[r2SCAN] K2AgPdF6 (Fm-3m): Curie point = 378 K, T_MFA = 459 K, Weiss temperature = 459 K, spin wave (SW) bandwidth W_SW = 297 meV
[r2SCAN] TaRu (Cmmm): Ta 5d projected DOS at the Fermi level (states/eV per Ta atom) = 0.85, Ru 4d projected DOS at the Fermi level (states/eV per Ru atom) = 0.60
[r2SCAN] ScMgPd4Sn2 (R-3m): density of states at the Fermi level = 0.42 per eV per atom
[r2SCAN shifted to the HSE06 gap] Ba(PF6)F (P-1): refractive index for 589 nm light polarised at an angle of 24° to the b-axis = 1.44, index of refraction at 589 nm for light polarized 57° from the c-axis = 1.46, principal refractive index at 589 nm (28° from a) = 1.47
[r2SCAN+rVV10 shifted to the HSE06 gap] Tl2US3 (P21/m): long-wavelength refractive index = 2.58, ε_inf = 6.66, refractive index at a wavelength of 589 nm = 2.83, Δn (long-wavelength limit) = 0.109, birefringence Δn at 589 nm = 0.327, threshold energy for direct absorption of 1 per micrometer = 2.19 eV
[HSE06] hematophanite-type Pb4Fe3O8Br: theoretical minimum vertical gap between the valence and conduction bands = 2.78 eV, theoretical SOC-corrected band gap = 2.43 eV
[r2SCAN] YCoGa (Pnma): elastic shear modulus = 48.1 GPa, E = 120 GPa, Poisson's ratio (μ) = 0.25, ρ = 6.62 g/cm3, inverse volume compressibility = 79.2 GPa, elastic anisotropy (universal index) = 0.30
[r2SCAN] La2Ir5Ga2 (R-3m): theoretical E_gap = 0.00 eV
[r2SCAN+U] NaTlWF6 (P-31c): mean atomic volume = 18.6 Å³/atom
[HSE06] BaPt4P6 (C2/c): theoretical E_gap = 0.99 eV
[r2SCAN] ErHg2 (P6/mmm): Er 5d projected DOS at the Fermi level (states/eV per Er atom) = 0.98, Hg 5d projected DOS at the Fermi level (states/eV per Hg atom) = 0.025
[r2SCAN] PdPt4Zn2 (R-3m): spectral extent of optical hyperbolicity = 0.00 eV, mean imaginary part of the interband dielectric function from 800 to 2500 nm = 40
[r2SCAN] Hf2Rh5Ge (Pbam): principal EFG component V_zz at the Hf site = -5.47 ×10²¹ V/m², asymmetry parameter of the electric field gradient at Hf = 0.33, Hf quadrupolar coupling constant C_Q (absolute value) = 445 MHz, highest zero-field quadrupole resonance frequency of the Hf nuclei = 94.4 MHz, principal EFG component V_zz at the Ge site = 6.20 ×10²¹ V/m², asymmetry parameter of the electric field gradient at Ge = 0.55
[r2SCAN] Hf3ZrSb2As2 (P3m1): elastic shear modulus = 64.1 GPa, E = 163 GPa, Poisson's ratio (μ) = 0.27, ρ = 9.69 g/cm3, inverse volume compressibility = 118 GPa, elastic anisotropy (universal index) = 1.1
[r2SCAN + SOC] LaCo9Ge4 (I4/mcm): magnetic anisotropy constant K = 0.55 MJ/m³, magnetocrystalline anisotropy energy = 0.072 meV per magnetic atom, magnetocrystalline anisotropy field μ₀H_A = 1.7 T, κ (magnetic hardness) = 1.01, BH_max limit = 135 kJ/m³, total spin magnetisation (μ₀M_spin) = 0.82 T
[r2SCAN] CaRhSn3 (I4mm): interband contribution to ε_2 at 0.5 eV = 57, interband contribution to ε_2 at 0.75 eV = 40, interband contribution to ε_2 at 1 eV = 55, interband contribution to ε_2 at 1.25 eV = 40, interband contribution to ε_2 at 1.5 eV = 20, interband contribution to ε_2 at 2 eV = 18
[r2SCAN] DyNbO4 (dysprosium niobate) (C2/c): elastic shear modulus = 64.6 GPa, E = 170 GPa, Poisson's ratio (μ) = 0.32, ρ = 7.21 g/cm3, inverse volume compressibility = 153 GPa, elastic anisotropy (universal index) = 0.79
[r2SCAN+rVV10] BaYAgTe3 (P21/m): theoretical lowest direct energy gap with spin–orbit effects = 0.75 eV
[r2SCAN+rVV10] C4H12CuN2O4 (P21/c): VB effective density of states at room temperature = 5e+20 per cm³, energy separation to the next valence band of the same spin = 0.00 eV, energy offset to the valence-band maximum of the other spin channel = 0.71 eV
[r2SCAN] LiBa2NpO6 (C2/m): 5p-projected electron count per Ba site in the occupied bands = 5.9, mean energy of the filled barium 5p states measured from the valence band edge = -10.81 eV, 6d-projected electron count per Np site in the occupied bands = 1.9, mean energy of the filled neptunium 6d states measured from the valence band edge = -3.21 eV, 5f-projected electron count per Np site in the occupied bands = 3.5, mean energy of the filled neptunium 5f states measured from the valence band edge = -2.10 eV
[HSE06] KSrMnBr5 (C2/c): size of the largest magnetic moment inside any manganese atomic sphere = 4.44 Bohr magnetons
[r2SCAN] Ba2Mg6Al (C2/m): density of states at the Fermi level = 0.58 per eV per atom
[r2SCAN+U+rVV10] saltonseaite (K3NaMnCl6) (R-3c): second-order elastic constant C11 = 41.1 GPa, second-order elastic constant C12 = 15.2 GPa, second-order elastic constant C13 = 12.6 GPa, second-order elastic constant C33 = 48.0 GPa, second-order elastic constant C44 = 13.4 GPa, second-order elastic constant C14 = 0.1 GPa
[r2SCAN+rVV10 shifted to the HSE06 gap] C10H7O5W (P-1): threshold energy for direct absorption of 1 per micrometer = 2.84 eV, theoretical absorption onset relative to the band gap = 0.02 eV, threshold energy for direct absorption of 10 per micrometer = 2.94 eV, α_direct at λ = 589 nm = 0.00 per μm, ideal solar conversion efficiency of a 0.5 micron thick PV cell without phonon-assisted absorption = 5.0 %